{"compound": "InHf₄MgC₂", "space_group": "P6̄m2", "system": "Hg_{In} center, substituted fraction x = 1/4", "method": "DFT-r2SCAN", "average DOS within approximately ±0.4 eV of the Fermi level [states/eV per atom]": 0.464}
{"compound": "La₂NaC₃O₉F", "space_group": "P6̄m2", "system": "Si_{C} center (site 1 of 2), substituted fraction x = 1/9", "method": "DFT-HSE06", "computed maximum bandgap in the neighbourhood of the Fermi energy [eV]": 6.048, "computed energy separation between the highest filled and lowest empty states [eV]": 6.048}
{"compound": "Zn₆S₃Se₂Te", "space_group": "C222", "system": "neutral V_{S} center (site 1 of 2), 24-atom simulation cell, with respect to the elemental phases", "method": "SevenNet-l3i5+D3(BJ) (machine-learned potential)", "ΔE_f [eV]": 3.89}
{"compound": "Bi₂CuCsS₄", "space_group": "Cmcm", "system": "Cl_{S} center (next to 2 Cu), doped with 6.25% chlorine", "method": "DFT-r2SCAN", "cell parameter a [Å]": 4.218, "cell parameter along the b axis [Å]": 14.15, "unit-cell edge length c [Å]": 14.33, "avg. dopant–NN distance (2 neighbors) [Å]": 2.748, "change in average atomic volume [%]": 1.999}
{"compound": "Mn2Fe3Co2", "system": "(110) film, about 11 Å thick (on the ordered crystal's own axes)", "method": "DFT-r2SCAN", "remark": "doubtful: the cell isn't fully relaxed", "magnetic moment [Bohr magnetons per atom]": 2.63}
{"compound": "Bi3InTe6", "space_group": "Cm", "method": "r2SCAN+D3(BJ)", "computed maximum bandgap in the neighbourhood of the Fermi energy [eV]": 0.340, "computed energy separation between the highest filled and lowest empty states [eV]": 0.340}
{"compound": "TaHf₂S₅Te", "space_group": "Cm", "system": "isolated sheet, N = 2 layers", "method": "rVV10", "cleavage energy [J/m2]": 0.40}
{"compound": "Al₈Si", "space_group": "I4/mmm", "method": "DFT-PBEsol", "average volume per atom [A^3/atom]": 15.9}
{"compound": "Ga5SiP2As3Sb", "space_group": "P1", "system": "close pair", "method": "CHGNet 0.3.0 (machine-learned potential)", "pair binding energy (negative = bound) [eV]": -0.001}
{"compound": "MgBrAt", "space_group": "C2/m", "system": "isolated sheet, N = 2 layers", "method": "r2SCAN+D3(BJ)", "electron band mass [mₑ]": 0.24}
{"compound": "MnAu3", "system": "(0001) film, about 9 Å thick", "method": "DFT-HSE06", "remark": "not the ground state", "magnetic moment [Bohr magnetons per atom]": 1.23}
{"compound": "Au₃Ge₂", "space_group": "P1̄", "method": "DFT-HSE06", "computed band gap [eV]": 0.00}
{"compound": "ditantalum silicide (Ta₂Si)", "space_group": "I4/mcm", "system": "Zn_{Si} center, substituted fraction x = 1/8", "method": "r2SCAN+SOC", "average DOS within approximately ±0.4 eV of the Fermi level [states/eV per atom]": 0.505}
{"compound": "Ga4AlP5", "space_group": "R3m", "system": "(11-20) surface, 3.8 Å film", "method": "DFT-r2SCAN", "electron affinity χ [eV]": 3.67}
{"compound": "NiPd₂Te₂", "space_group": "Ibam", "system": "(110) surface, 10.9 Å thin film", "method": "HISS", "remark": "doubtful: it includes the strain energy of another functional's geometry", "γ_surf [J/m2]": 0.66}
{"compound": "Nb2Pt9Au", "space_group": "P4/mmm", "system": "neutral Au-on-Nb antisite, 24-atom cell", "method": "MVS", "average DOS within approximately ±0.4 eV of the Fermi level [states/eV per atom]": 0.697}